DFT results

surface reaction NH3_ads → NH2_ads + H_ads on single-crystal Mo(321) by RPBE//rev-vdW-DF2 → reaction barrier measured from the adsorbed reactant 0.74 eV, transition-state energy relative to the gas-phase reactant -0.02 eV
amorphous indium gallium zinc oxide with an atomic ratio of In:Ga:Zn = 4:2:3, Ga atom (neighbours O at 1.83, 1.89, 1.91, 1.99 and 2.17 Å; nearest metal Zn at 2.86 Å), melt-quench model no. 2, without defects by LAK ΔSCF on r2SCAN geometries (remark: not checked against measurements; a learned potential made the glass) → gallium 2p core-level binding energy minus its mean value in the film without defects 0.09 eV
Si(111) with one F on each top Si atom, etch step (*Si)3SiF + H2O(g) + H2O(g) → (*Si)3Si(OH) + HF(g) + H2O(g) (H2O replacing F, with a second H2O as the proton's relay), 1.15 nm² surface cell by transition-state theory on ωB97M-V//r2SCAN+rVV10 with a CCSD(T) cluster correction (remark: r2SCAN+rVV10 missed its lab check on barriers; the products lie above the transition state) → log10 of the rate constant (s⁻¹) from the adsorbed state at 25 °C 8.0, log10 of the rate constant (s⁻¹) from the adsorbed state at 250 °C 10.1, log10 of the rate constant (s⁻¹) from the adsorbed state at 600 °C 11.2
W native oxide, modeled as a-WO3 with 4.1 OH/nm², reaction O-[C3H9Si]* + Ru(EtCp)2 → O-Ru(EtCp)* + [C3H9Si]EtCp (Ru(EtCp)2 = bis(ethylcyclopentadienyl)ruthenium) at a full inhibitor layer of (dimethylamino)trimethylsilane (bound by SiMe3(NMe2) + H* → SiC3H9* + C2H7N; 2.7 per nm²), A = 1.46 nm², P = 10 Pa by transition-state theory on HSE06-D3(BJ)//r2SCAN+rVV10 (remark: not checked against measurements; from a constrained structure, not a true saddle; one patch of a glass that a learned potential made; with estimated vibrations) → common logarithm of the forward reaction rate coefficient (per second, from the adsorbed state) at 250 °C -39.1
(-111) facet of monoclinic HfO2 hydroxylated to 2.3 terminal and 2.3 bridging OH sites per nm², band of the O-H stretch of hydrogen-bonded OH bonded to two Hf (one mode per cell) at the reacting site after the step O-H* + SiMe2(NMe2)2 → O-SiMe2(NMe2)* + HNMe2, cell area 1.3 nm² by DFT-PBEsol (remark: the product may have lower forms) → mean internuclear distance r of the bonds taking part in the stretch 0.992 Å
12-cation-layer α-Al2O3(10-10) slab (corundum, R-3c) in vacuum, hkl in the 4.8 × 4.8 × 13.0 Å cell setting, NH-for-O substitution at 3 per 62 Å² on each face by r2SCAN+rVV10 (remark: not checked against measurements) → cation interlayer distance d_1,2, counted from the surface and averaged over the two sides of the slab 1.330 Å, cation interlayer distance d_2,3, counted from the surface and averaged over the two sides of the slab 1.478 Å, cation interlayer distance d_3,4, counted from the surface and averaged over the two sides of the slab 1.313 Å, cation interlayer distance d_4,5, counted from the surface and averaged over the two sides of the slab 1.406 Å, cation interlayer distance d_5,6, counted from the surface and averaged over the two sides of the slab 1.353 Å, cation interlayer distance d_6,7, counted from the surface and averaged over the two sides of the slab 1.385 Å
the gas-phase reaction SiF3(NH2) → SiF3 + NH2 by ωB97M(2)//PBE0-D3(BJ) (remark: not checked against measurements) → BDE_298 499.6 kJ/mol
MnP-type RuP by rev-vdW-DF2 (remark: not checked against measurements; has imaginary modes) → harmonic Gibbs free energy of formation at 200 °C from solid Ru and black phosphorus -0.561 eV per atom, harmonic Gibbs free energy of formation at 300 °C from solid Ru and black phosphorus -0.563 eV per atom, harmonic Gibbs free energy of formation at 400 °C from solid Ru and black phosphorus -0.565 eV per atom